{"formula": "Au₂Ti(100) surface", "sg": "I4/mmm", "case": "3.4 Å film", "xc": "DFT-PBEsol", "work function [eV]": 4.83}
{"formula": "CoSi2", "case": "(110) film, about 10 Å thick, with Mo for the outermost Co", "xc": "DFT-PBE", "work function [eV]": 4.78}